Computed values

Formula & Theory & Remark & Result \\
\hline
Al(N(CH3)2)2I adsorbed on Al-terminated Al3Ta(110) & optB88-vdW//rev-vdW-DF2 & the same calculation in rev-vdW-DF2 missed its lab check & adsorption energy (negative if bound) -3.23 eV; formation energy (against Al(s), CH4(g), NH3(g), HI(g) and H2(g)) -1.24 eV \\
MoO2Cl* on Si-terminated Mo5Si3(110) & optB88-vdW//rev-vdW-DF2 & the same calculation in rev-vdW-DF2 missed its lab check & adsorption energy (negative if bound) -4.02 eV; formation energy (against Mo(s), HCl(g), H2O(g) and H2(g)) -2.56 eV \\